lanthanum tin telluride La5SnTe4 (I4/m, #87), La-site Y (next to 1 Sn and 5 Te), 1/15 substitution | PBEsol | DOS within ~0.4 eV of EF 0.561 states/eV per atom